Simulation summary

* soddyite (U$_{2}$SiO$_{8}$·2H$_{2}$O), holes: HSE06 + spin-orbit coupling Seebeck coefficient (1e+18 cm⁻³ doping, 900 K) 717 μV/K, Seebeck coefficient (1e+19 cm⁻³ doping, 900 K) 519 μV/K, Seebeck coefficient (1e+20 cm⁻³ doping, 900 K) 322 μV/K, Seebeck coefficient (1e+21 cm⁻³ doping, 900 K) 128 μV/K
* antifluorite Na$_{2}$Te, holes: HSE06 + spin-orbit coupling Seebeck coefficient (1e+18 cm⁻³ doping, 900 K) 775 μV/K, Seebeck coefficient (1e+19 cm⁻³ doping, 900 K) 576 μV/K, Seebeck coefficient (1e+20 cm⁻³ doping, 900 K) 379 μV/K, Seebeck coefficient (1e+21 cm⁻³ doping, 900 K) 192 μV/K
* Ge$_{3}$Se$_{2}$S (space group C2/m, No. 12), CB electrons: HSE06 + spin-orbit coupling Seebeck coefficient (1e+18 cm⁻³ doping, 900 K) 57 μV/K, Seebeck coefficient (1e+19 cm⁻³ doping, 900 K) -123 μV/K, Seebeck coefficient (1e+20 cm⁻³ doping, 900 K) -214 μV/K, Seebeck coefficient (1e+21 cm⁻³ doping, 900 K) -93 μV/K
* Tl$_{2}$SiSe$_{3}$ (space group P$\bar{1}$, No. 2), CB electrons: r²SCAN + spin-orbit coupling Seebeck coefficient (1e+18 cm⁻³ doping, 900 K) -713 μV/K, Seebeck coefficient (1e+19 cm⁻³ doping, 900 K) -515 μV/K, Seebeck coefficient (1e+20 cm⁻³ doping, 900 K) -318 μV/K, Seebeck coefficient (1e+21 cm⁻³ doping, 900 K) -127 μV/K
* Ca6Te5Se (space group C2/m), holes: r²SCAN + spin-orbit coupling Seebeck coefficient (1e+18 cm⁻³ doping, 900 K) 603 μV/K, Seebeck coefficient (1e+19 cm⁻³ doping, 900 K) 406 μV/K, Seebeck coefficient (1e+20 cm⁻³ doping, 900 K) 216 μV/K, Seebeck coefficient (1e+21 cm⁻³ doping, 900 K) 73 μV/K
* La$_{2}$YInO$_{6}$ (space group P2$_{1}$/c, No. 14), CB electrons: r²SCAN + spin-orbit coupling Seebeck coefficient (1e+18 cm⁻³ doping, 900 K) -636 μV/K, Seebeck coefficient (1e+19 cm⁻³ doping, 900 K) -439 μV/K, Seebeck coefficient (1e+20 cm⁻³ doping, 900 K) -252 μV/K, Seebeck coefficient (1e+21 cm⁻³ doping, 900 K) -109 μV/K
* ordered CuInTe$_{0.5}$S$_{1.5}$ (space group C2, No. 5), CB electrons: r²SCAN + spin-orbit coupling (remark: The undoped crystal's own electrons and holes change the coefficient by 10 μV/K or more up to 10¹⁸ per cm³ at 600 K and up to 10¹⁹ at 900 K, and the second set's often at heavier doping and lower temperature too. Those values hang on the gap, and on giving electrons and holes the same relaxation time. r2SCAN usually makes a gap too narrow. HSE06 gives these bands a gap of 1.01 eV) Seebeck coefficient (1e+18 cm⁻³ doping, 900 K) -141 μV/K, Seebeck coefficient (1e+19 cm⁻³ doping, 900 K) -152 μV/K, Seebeck coefficient (1e+20 cm⁻³ doping, 900 K) -76 μV/K
* C$_{11}$H$_{8}$Cl$_{2}$N$_{2}$OZn (space group C2/c, No. 15), CB electrons: r²SCAN + spin-orbit coupling (remark: The electrons are so heavy that they may hop rather than move in bands, which the calculation assumes) Seebeck coefficient (1e+18 cm⁻³ doping, 900 K) -742 μV/K, Seebeck coefficient (1e+19 cm⁻³ doping, 900 K) -544 μV/K, Seebeck coefficient (1e+20 cm⁻³ doping, 900 K) -345 μV/K, Seebeck coefficient (1e+21 cm⁻³ doping, 900 K) -141 μV/K
* Cu$_{2}$ZnSiSe$_{2}$S$_{2}$ (space group Fmm2, No. 42), holes: r²SCAN + spin-orbit coupling Seebeck coefficient (1e+18 cm⁻³ doping, 900 K) 755 μV/K, Seebeck coefficient (1e+19 cm⁻³ doping, 900 K) 567 μV/K, Seebeck coefficient (1e+20 cm⁻³ doping, 900 K) 371 μV/K, Seebeck coefficient (1e+21 cm⁻³ doping, 900 K) 191 μV/K
* AgZnVO$_{4}$ (space group I$\bar{4}$, No. 82), holes: r²SCAN + spin-orbit coupling (remark: The holes are so heavy that they may hop rather than move in bands, which the calculation assumes) Seebeck coefficient (1e+18 cm⁻³ doping, 900 K) 885 μV/K, Seebeck coefficient (1e+19 cm⁻³ doping, 900 K) 687 μV/K, Seebeck coefficient (1e+20 cm⁻³ doping, 900 K) 488 μV/K, Seebeck coefficient (1e+21 cm⁻³ doping, 900 K) 288 μV/K
* Sn$_{2}$WO$_{5}$ (space group P2$_{1}$/c, No. 14), CB electrons: hybrid DFT (HSE06) Seebeck coefficient (1e+18 cm⁻³ doping, 900 K) -708 μV/K, Seebeck coefficient (1e+19 cm⁻³ doping, 900 K) -510 μV/K, Seebeck coefficient (1e+20 cm⁻³ doping, 900 K) -312 μV/K, Seebeck coefficient (1e+21 cm⁻³ doping, 900 K) -124 μV/K
* CH4N3Rb (space group Pnma), electrons: HSE06 + spin-orbit coupling Seebeck coefficient (1e+18 cm⁻³ doping, 900 K) -766 μV/K, Seebeck coefficient (1e+19 cm⁻³ doping, 900 K) -568 μV/K, Seebeck coefficient (1e+20 cm⁻³ doping, 900 K) -369 μV/K, Seebeck coefficient (1e+21 cm⁻³ doping, 900 K) -170 μV/K